LAK on r2SCAN geometries predicts that MgZnO₂(Pmc21):W_Mg 12.5%, 2.6×10²¹ cm⁻³ (ordered alloy, periodically repeated neutral dopants, lattice constants fixed at the undoped r2SCAN values, no SOC) (remark: not checked against measurements; the host is distorted throughout the cell) has a computed band centre of the majority-spin W d impurity band in the band gap above the VBM of 2.28 eV, a computed lower edge of the majority-spin in-gap W d band relative to the VBM of 1.72 eV, a computed E_top of the majority-spin W d gap level − E_VBM of 2.49 eV, a filling fraction of the majority-spin W d state in the bandgap of 100 % and a percentage of the majority-spin W d level in the gap residing on W of 65 %. optB88-vdW on rev-vdW-DF2 geometries gives an ordered monolayer of the amine C10H6F17N (R-NH2 → RNH2*, R = 1H,1H,2H,2H-perfluorodecyl) on clean rutile SnO₂ (110) surface (surface density 1.86 molecules per nm², 2 in each cell) (remark: this kind of calculation missed its lab check; sensitive to the slab's thickness; such changes were mostly too negative) a work function shift ΔΦ on coating (vacuum-level step, excluding band bending) of -1.31 eV. ωB97X-D3(BJ) gives gaseous Ta(CH3O)2Br3 a magnitude of the dipole moment of 0.88 D. ωB97M-V/SMD//B3LYP-D4 gives water attack that cleaves the Zr–N bond of the oxidized zirconium nitride surface model ZrF₃-NH₂ in an aqueous medium (extra explicit H2O: 3, medium: pure water, reaction: hydrolysis) (remark: this method missed its lab check; the change with temperature is unreliable; the metal has fewer neighbors than in many solids, so may react far more easily than its film; the metal may hold too few waters; ωB97M-V's barriers on metals are below measured ones) a Gibbs energy of activation at 80 °C taken as the largest increase from the reactants or any preceding minimum of 47.0 kJ/mol, a per-bond log10 TST rate (rate in s⁻¹) in water alone at T = 80 °C of 5.9, a Gibbs energy of activation at 160 °C taken as the largest increase from the reactants or any preceding minimum of 48.7 kJ/mol and a per-bond log10 TST rate (rate in s⁻¹) in water alone at T = 160 °C of 7.1. DFT-r2SCAN gives an O atom (bonded to 1 In, 1 Ga and 1 Zn; 3.99 Å from the defect) at interstitial H (charge -1; as H on metal; nearest metals Zn at 1.6 Å, Zn at 1.9 Å, In at 2.0 Å, Zn at 2.2 Å and In at 3.4 Å) in a-InGaZnO (In:Ga:Zn = 5:1:6) (remark: not checked against measurements; a learned potential made the glass; usually not the lowest form at this charge; without the cell's charged background, about 0.2 eV higher per unit of positive charge; with the core hole its sign may differ) an initial-state chemical shift of the O 1s binding energy from its mean in the defect-free film of -0.13 eV and an O 1s binding energy shift without final-state effects, relative to the same atom in the absence of the defect of 0.06 eV. RPBE + transition-state theory with a kT/h prefactor gives a Ge-centred dangling bond with Si₂Ge back-bonds near the SiO₂/Si₀.₅Ge₀.₅(001) interface with Si₀.₅Ge₀.₅ at its own relaxed lattice constant (1.4 Å into the Si0.5Ge0.5 from interface 1, total charge 0, reaction: Ge-F + H2O → Ge-OH + HF) (remark: one path at one site in one model; not checked against measurements) a lg(kf/s⁻¹), ZPE-corrected, at 125 °C of 1.5, a lg(kf/s⁻¹), ZPE-corrected, at 400 °C of 6.4, a log10 of the reverse-reaction rate per second with zero-point vibrational energy correction, 125 °C of 4.2 and a log10 of the reverse-reaction rate per second with zero-point vibrational energy correction, 400 °C of 8.0. DFT-PBEsol gives Ti at the coincidence interface of Ir(111) with β-Si3N4(0001) (one solute atom per 1.60 nm², matched at 25:3 surface cells, rotated by 30°, Si3N4 strained by 3.2% and 3.2%) (remark: the same calculation in r2SCAN missed its lab check; an idealized interface, with no sites tried inside the Si3N4; the fracture surfaces are metastable; includes a transfer of charge that parted faces wouldn't have) a Rice-Wang embrittlement energy per solute atom, signed negative for embrittlers and positive for cohesion enhancers, solute ending up on the Si₃N₄ fracture surface of 2.31 eV. DFT-r2SCAN gives an In atom (neighbours O at 2.14, 2.16, 2.25 and 2.27 Å; nearest metal Ga at 3.06 Å; 2.02 Å from the defect) with the most spin in its sphere at an O vacancy with one H 3.7 Å away (charge 0; as H on metal; the missing O was bonded to 2 In and 1 Ga; the metals nearest to the vacant site are In at 2.0 Å, Zn at 2.2 Å, Zn at 2.6 Å, Zn at 2.7 Å and Ga at 2.9 Å) in amorphous InGaZnO₄ quenched at 270 K/ps (remark: not checked against measurements; a learned potential made the glass; it may ionize in a larger cell; this method's Ga and In couplings were 30 to 70% too small in two measured radicals; the isotropic part lacks core polarization) a ¹¹⁵In hyperfine tensor average (Axx + Ayy + Azz)/3 of 5975 MHz, a ¹¹⁵In HFCC (smallest-magnitude principal component) of 5907 MHz, an intermediate-magnitude principal value of the ¹¹⁵In hyperfine tensor of 5910 MHz and a ¹¹⁵In hyperfine interaction along the principal axis of strongest coupling of 6109 MHz. r2SCAN+rVV10 predicts that the reaction Ge-Se + NH3 → Ge-NH2 + H-Se of one molecule with one Ge-Se bond in amorphous GeSe2 (lowest found in a search over such bonds) (remark: barely checked against measurements; a learned potential made the glass; probably about 0.2 eV too low, to judge by coupled cluster on molecules; a higher saddle may lie on the way) has a saddle-point energy (isolated molecule + pristine glass taken as zero) of 0.27 eV. RPBE ΔSCF on r2SCAN+rVV10 geometries gives a C atom (bonded to H, 2 C and Hf, and to Ti of the surface) of intact adsorbed HfCp(NMe2)3 on bare C54-phase TiSi₂(001) (adsorption density 0.64 nm⁻²) (remark: not checked against measurements; the thin slab distorts; the surface is metastable, as it has a lower form; partly dissociated, with a bond stretched by over 18%; at best metastable, as a reacted form is lower) a core-level C 1s binding-energy shift (relative to C bonded to H, 2 C and Hf in gaseous HfCp(NMe2)3, after adding the adsorbate-free surface's work function) of -1.81 eV. r2SCAN on HSE06 geometries gives the V_B-C_B associate in boron nitride (BN) (F4̄3m) (charge +1, spin 3/2, about Cs symmetry, nucleus: B with 4 N at 1.53 to 1.57 Å, 3.08 Å from the atom with the most spin, mean of 2 alike) (remark: the sign means little, as η is near 1) a ¹¹B quadrupolar coupling constant CQ of 0.26 MHz. DD-r2SCAN gives interstitial Pd (Pdᵢ) diffusion in cuprite dicopper oxide (path: the lowest for long-range travel, charge 0) (remark: not checked against measurements) a migration energy barrier of 0.29 eV. DFT (LDA) gives zinc blende BeO doped with 41.7% Zn on the cation sites (fully relaxed, single Be₂₈Zn₂₀O₄₈ SQS) (remark: not checked against measurements) a unit-cell dimension a of 4.063 Å. DFT-HSE06 gives Rh_Ga in ordered Ga₀.₂₅Al₀.₇₅P (P4̄3m) (ordered phase of the alloy) (remark: a charge may not be stable) a most positive stable charge state of 2 e and a minimum stable charge state of -2 e. r2SCAN+rVV10//rev-vdW-DF2 gives SiHCl₃* ⟶ SiHCl₂* + Cl* on a 15.8 nm⁻² Si-precovered, Si-terminated PtSi(011) surface (b < a < c) (slab cell with a surface area of 1.58 nm²) (remark: not checked against measurements; the surface itself rearranges; the layer rearranges into a lower form than its reference; the layer rearranges into a higher form than its reference, and a lower one may exist; the search may have missed a lower arrangement of the layer) a reaction energy with each species adsorbed separately of -0.94 eV. rev-vdW-DF2//r2SCAN+rVV10 predicts that the reaction Sr* + F* + Ga(NMe2)3(g) → Sr(NMe2)* + GaF(NMe2)2(g) at a top Sr atom (originally bonded to 7 F) on SrF₂ (111) surface (1.29 nm² slab cell) (remark: not checked against measurements) has a reaction energy of the ligand uptake step of 1.52 eV. harmonic transition-state theory on rev-vdW-DF2 predicts that the reaction NH* + O* → OH* + N* on Al-terminated D023-ZrAl3(110) (remark: this method missed its lab check on barriers) has a base-10 logarithm of the per-site forward rate constant in s⁻¹ at 200 °C and unit coverages of -0.7, a base-10 logarithm of the per-site forward rate constant in s⁻¹ at 300 °C and unit coverages of 1.7, a base-10 logarithm of the per-site forward rate constant in s⁻¹ at 400 °C and unit coverages of 3.3 and a log10 of the site-normalized backward rate constant in s⁻¹ at unit coverages, 300 °C of 7.2. rev-vdW-DF2 predicts that the elementary step Pt(PF₃)₂* + * → Pt(PF₃)* + PF₃* on Pt(111) (remark: this method missed its lab check; the barrier may be far too high, as the top wasn't joined to the reactant; no saddle, as the path falls straight to the products) has an Ea along the proposed path (from the adsorbed reactant) of 0.33 eV. transition-state theory on rev-vdW-DF2//r2SCAN+rVV10 predicts that the reaction SiCl3* + H* → SiCl2* + HCl(g) (elimination from an adsorbed fragment; the group's Cl leaves with the other site's H, and its Si atom bonds to that site) at neighbouring atoms of two dimers in one row (Ge-SiCl3 and Ge-H) on Ge(001)-(2×1):H surface, apart from the reacting sites (in-plane supercell area 2.56 nm²) (remark: not checked against measurements) has a log10 of k in 1/s for the activated step at a temperature of 300 °C of -7.0, a log10 of k in 1/s for the activated step at a temperature of 400 °C of -3.9 and a log10 of k in 1/s for the activated step at a temperature of 500 °C of -1.6. DFT-PBEsol predicts that osmium replacing iridium at the 60-degree (1/2)⟨110⟩ dislocation in iridium (Ir) (Fm3̄m) (slip vector 1/2⟨110⟩ on (111), line sense along ⟨110⟩, one defect per 8.1 Å of dislocation length) (remark: the same calculation in r2SCAN missed its lab check in other metals) has a defect–dislocation binding energy, positive for attraction of 0.05 eV. HSE06 (partly with r2SCAN force constants) + T-matrix and Boltzmann transport predicts that Niᵢ in monoclinic gallia (defect conc. 1E20/cm3, q = +2, 2 unpaired e⁻, excl. free-carrier scattering) (remark: the same calculation in r2SCAN missed its lab check on dopants that give free carriers; the defect's scattering is probably a little low; leaves out scattering by the defect's spin or reorientation) has a mean phonon-defect scattering rate τ⁻¹ at a frequency of 1.5 THz of 6.3 ns⁻¹, a mean phonon-defect scattering rate τ⁻¹ at a frequency of 2 THz of 26 ns⁻¹, a mean phonon-defect scattering rate τ⁻¹ at a frequency of 3 THz of 130 ns⁻¹, a mean phonon-defect scattering rate τ⁻¹ at a frequency of 4 THz of 160 ns⁻¹ and a mean phonon-defect scattering rate τ⁻¹ at a frequency of 6 THz of 150 ns⁻¹. r2SCAN+rVV10 with HSE06 band edges predicts that Nb_Pb in clausthalite (lead monoselenide) (remark: such peaks were too low in GaN; this method missed its lab check on levels) has a PL peak position for radiative hole capture by the +2 charge state of 0.31 eV. RPBE ΔSCF on r2SCAN+rVV10 geometries predicts that a C atom (bonded to H, 2 C and Hf; one of 7 alike) of intact adsorbed Hf(MeCp)2Me(OMe) on pristine Mo(110) (adsorption density 0.65 nm⁻²) (remark: not checked against measurements; partly dissociated, with a bond stretched by over 18%; at best metastable, as a reacted form is lower) has a core-level C 1s binding-energy shift (relative to C bonded to H, 2 C and Hf in gaseous Hf(MeCp)2Me(OMe), a weighted mean over 8 such atoms, after adding the adsorbate-free surface's work function) of -0.57 eV. DFT-r2SCAN predicts that polar orthorhombic (Pca21) ZrO2 ((011) film at +1% biaxial strain, uniform polarization reversal with the polar and spacer layers swapping roles) (remark: the same calculation in r2SCAN+rVV10 missed its lab check; real films switch at far lower fields) has an ideal coercive field from the steepest point of the switching energy profile, forward of 10.0 MV/cm and an intrinsic switching field from the maximum slope of the energy path, backward of 9.7 MV/cm. HSE06 on r2SCAN geometries gives an extra Ni atom in amorphous HfSiO4 (mean over cells' lowest sites) (remark: not checked against measurements; a learned potential made the glass) a (2+/+) defect level above the top of the valence band of 3.01 eV, a (+/0) defect level above the top of the valence band of 4.58 eV and a (0/-) defect level above the top of the valence band of 4.71 eV. DD-PBE0 on HSE06 geometries gives the Sn_In-C_O associate in cubic indium sesquioxide (charge 0, spin 1/2, on the In site with 6 O at a mean 2.18 Å, about C1 symmetry, nucleus: O with 1 Sn at 2.16 Å and 3 In at 2.16 to 2.29 Å, 2.88 Å from the atom with the most spin) a ¹⁷O isotropic hyperfine coupling constant of -27.0 MHz, an electron–nuclear dipolar coupling constant T for ¹⁷O (A∥ = A_iso + 2T) of -9.06 MHz, an electric quadrupole interaction constant eQV_zz/h of O-17 of 1.82 MHz and a spin-up minus spin-down electron count in the atom's Voronoi cell of 0.052 electrons. DD-r2SCAN gives the S_Si-Al_Si associate in diamond cubic elemental silicon (net magnetization 0 μB (q = +1), 1 μB (q = 0)) a (+/0) defect level above the top of the valence band of 0.81 eV and a (+/0) defect level below the bottom of the conduction band of 0.33 eV. ωB97M-V//ωB97X-D3(BJ) gives the gas-phase dipolar dissociation e⁻ + Cr(CO)₅(N₂) → Cr(CO)₅⁻ + N₂⁺ + e⁻ (remark: not checked against measurements) a thermodynamic threshold energy at 0 K of 14.87 eV. DFT-r2SCAN gives an O atom (bonded to 2 Ga and 1 Zn; 3.09 Å from the defect) at interstitial H (charge -1; as H on metal; nearest metals Ga at 1.6 Å, Zn at 1.8 Å, Ga at 2.8 Å, Ga at 2.9 Å and Ga at 3.0 Å) in a-InGaZnO (In:Ga:Zn = 1:4:1) (remark: not checked against measurements; a learned potential made the glass; usually not the lowest form at this charge; without the cell's charged background, about 0.2 eV higher per unit of positive charge; with the core hole its sign may differ) an initial-state chemical shift of the O 1s binding energy from its mean in the defect-free film of -0.46 eV and an O 1s binding energy shift without final-state effects, relative to the same atom in the absence of the defect of -0.06 eV. optB88-vdW on rev-vdW-DF2 geometries predicts that an ordered monolayer of the phosphonic acid C10H6F17O3P (R-PO(OH)2 → RPO3H* + ½ H2, R = 1H,1H,2H,2H-perfluorodecyl) on bare Cu(110) (remark: this kind of calculation missed its lab check) has a packing density with the lowest energy per molecule among 2.79, 3.19 and 3.72 of 3.72 molecules/nm². PBE0-D3(BJ)/SMD//B3LYP-D4 predicts that the aqueous cleavage of the Si-N bond of Si(OH)3-NHSiH3 (a cluster model of silicon nitride) by OH⁻ (2 further explicit waters, etchant at 1 mol/L, an alternative to the lowest path found, associative path) (remark: this method missed its lab check; ωB97M-V's Si-N barriers are far below those from measured etch rates) has a Gibbs energy of activation at 25 °C taken as the largest increase from the reactants or any preceding minimum of 61.0 kJ/mol. binary-encounter-Bethe (BEB) theory on G0W0 levels//ωB97X-D3(BJ) predicts that gaseous Cr(CO)2 (name: dicarbonylchromium) (remark: not checked against measurements; spin-contaminated) has an electron-impact ionisation rate coefficient for Maxwellian electrons at kT = 2 eV of 1.2e-15 m³/s, an electron-impact ionisation rate coefficient for Maxwellian electrons at kT = 3 eV of 5.3e-15 m³/s, an electron-impact ionisation rate coefficient for Maxwellian electrons at kT = 5 eV of 2.2e-14 m³/s and an electron-impact ionisation rate coefficient for Maxwellian electrons at kT = 10 eV of 8.6e-14 m³/s.